First-principles data

A complex of interstitial C and a substitutional Bi dopant in diamond cubic silicon (charge +1, Cs symmetry, local vibrational mode: the highest of 3) was studied in HSE06 at r2SCAN's lattice, where its harmonic wavenumber (64-site cell, one k-point) equals 1023 cm-1.
The band of the Si-O stretch of OH bonded to Si (mixed with the motion of the slab's own bonds; the higher in wavenumber of 2 such; 5 modes per cell) on α-quartz SiO2(10-10) with 7.6 vicinal silanols per nm² (cell area 1.3 nm²) was studied in rev-vdW-DF2 (remark: such values missed their lab check in r2SCAN+rVV10), where its harmonic wavenumber (intensity-weighted mean) equals 957 cm-1.